LAK predicts that ordered Sc₀.₅In₀.₅N (#156) (at 8 GPa) has a volume of 14.7 Å³/atom.
DFT-r2SCAN predicts that yttrium oxytelluride (Y₂O₂Te) (#139) (remark: without LO-TO splitting) has a highest zone-center phonon of 518 cm-1.
DSH predicts that CaZn₃Se₄ (#6) has a calculated smallest direct gap of 2.999 eV.
DFT-PBEsol predicts that VMnCd (#107) (remark: without LO-TO splitting) has a highest zone-center phonon of 300 cm-1.
DFT-PBEsol gives Ir₅Rh₃ (#123) a density of states within about 0.2 eV of the Fermi level of 0.991 states/eV per atom, a shear modulus (Hill average) of 217.3 GPa, a Young's modulus (Hill average) of 540.8 GPa, an elastic constant C11 of 669.4 GPa, an elastic constant C12 of 155.7 GPa and an elastic constant C13 of 236.7 GPa.
HSE06+BSE gives ordered Hf₀.₅Zr₀.₅O₂ (#31) (+3% uniaxial strain along [100]) a refractive index at 589 nm with excitons of 2.417.
BLYP predicts that ScTiCo4Al2 (P4/mmm) has a formation energy of -0.59 eV/atom.
DFT-r2SCAN gives Rb2AgCuTe2 (P-6m2) (on the lattice of K2AgCuTe2) a calculated smallest direct gap of 0.949 eV.